r2SCAN on HSE06 geometries gives H(i)–N(O) in monoclinic ZrO2 [P2_1/c] (charge +1, spin 1/2, on the O site with 3 Zr at a mean 2.09 Å, about C1 symmetry, nucleus: Zr with 6 O at 2.10 to 2.22 Å, 1 N at 2.22 Å and 1 H at 2.38 Å, 2.22 Å from the atom with the most spin) (remark: this charge is never the stable one; the sign means little, as η is near 1) a CQ(⁹¹Zr) of 14.7 MHz. DD-PBE0 on HSE06 geometries predicts that V(Zr) in ZrHfO4 [Pc] (polar orthorhombic phase, Hf and Zr in alternate (001) planes, charge -3, spin 1/2, about C1 symmetry, nucleus: Zr with 7 O at 2.01 to 2.28 Å, 2.13 Å from the atom with the most spin) (remark: this charge is never the stable one) has a CQ(⁹¹Zr) of 28.9 MHz and a Voronoi spin population of the atom of -0.012 electrons.